Computed values

| compound | symmetry | case | method | E_vac − E_CBM [eV] | lab value |
|---|---|---|---|---|---|
| rhombohedral BiAsSe₃ | R3m | ultrathin sheet, 3 layers | r2SCAN+rVV10 | 5.05 | - |
| hexagonal MgO | P6₃mc | (112̄0) surface, 6.5 Å film | vdW-DF | 2.41 | MgO (Fm-3m): electron affinity = 1 eV |